| Crystal | Symmetry | Case | Functional | Calculated band-gap energy [eV] |
|---|---|---|---|---|
| HfZrS$_4$ | P2/m, No. 10 | 2D slab, 2-layer | HSE06@PBE | 2.0 |